Simulation summary

| Formula | Symmetry | Case | Theory | Remark | Result |
|---|---|---|---|---|---|
| ZnMnGa<sub>4</sub>S<sub>8</sub> | C2 | - | r2SCAN and HSE06 | - | strongest IR peak position 324 cm-1; integrated IR intensity (strongest peak) 1006 km/mol; sum of IR intensities 4279 km/mol; highest LO frequency of the IR-active modes 393 cm-1 |
| Si2BAs | I-42d | holes | r2SCAN with spin–orbit coupling | The undoped crystal's own electrons and holes change the coefficient by 10 μV/K or more up to 10¹⁸ per cm³ at 300 K, up to 10¹⁹ at 600 K and up to 10²⁰ at 900 K, and the second set's often at heavier doping and lower temperature too. Those values hang on the gap, and on giving electrons and holes the same relaxation time. r2SCAN usually makes a gap too narrow. HSE06 gives these bands a gap of 0.58 eV | S at carrier concentration 1e+18 cm⁻³ and T = 900 K 5 μV K⁻¹; S at carrier concentration 1e+19 cm⁻³ and T = 900 K 67 μV K⁻¹; S at carrier concentration 1e+20 cm⁻³ and T = 900 K 236 μV K⁻¹; S at carrier concentration 1e+21 cm⁻³ and T = 900 K 111 μV K⁻¹ |
| La<sub>2</sub>CoFeO<sub>6</sub> | R-3 | - | r2SCAN+U | without LO-TO splitting | top zone-centre optical mode 676 cm-1 |
| SrAg<sub>2</sub>Te<sub>2</sub> | P-3m1 | p-type conduction | HSE06 with spin–orbit coupling | - | maximum PF/τ at 300 K 5.2 ×10¹⁰ W/(m K² s); maximum PF/τ at 600 K 16 ×10¹⁰ W/(m K² s); maximum PF/τ at 900 K 28 ×10¹⁰ W/(m K² s) |
| MgMoO<sub>4</sub>·H<sub>2</sub>O | P-1 | - | r²SCAN | without LO-TO splitting | top zone-centre optical mode 3651 cm-1 |
| CaZnOS | P6<sub>3</sub>mc | - | r²SCAN | - | vib. free energy (50 K) 47 meV per atom; vib. free energy (100 K) 44 meV per atom; vib. free energy (200 K) 31 meV per atom; vib. free energy (298 K) 9 meV per atom; vib. free energy (600 K) -100 meV per atom; vib. free energy (1000 K) -302 meV per atom |
| BeGeN<sub>2</sub> | Pna2<sub>1</sub> | - | r²SCAN | - | maximum TSM electromechanical coupling k² 0.2 %; maximum effective transverse piezoelectric stress constant of a clamped thin film 0.24 C/m2; max. energy harvesting FoM 0.7 GPa |
| CuFeCr<sub>4</sub>Se<sub>8</sub> | F-43m | - | r²SCAN | - | average frequency weighted by the Cu partial VDOS 130 cm-1; average frequency weighted by the Fe partial VDOS 195 cm-1; average frequency weighted by the Cr partial VDOS 218 cm-1; average frequency weighted by the Se partial VDOS 158 cm-1 |